Calculated properties

ωB97M-V/SMD//B3LYP-D4 with no outer waters gives aqueous [NbOF2(OH)2(H2O)]⁻ (distorted octahedral, singlet) an intrinsic atomic orbital charge on Nb of 1.89 e, a mean intrinsic atomic orbital charge per F ligand of -0.62 e, a mean intrinsic atomic orbital charge per hydroxide ligand of -0.49 e, an intrinsic atomic orbital charge on the oxo ligand of -0.75 e, an intrinsic atomic orbital charge on the water ligand of 0.10 e and an intrinsic atomic orbital charge on the most positive H of 0.426 e.